1. YMnIr (Imma, #74): r2SCAN DOS at the Fermi level 0.63 per eV per atom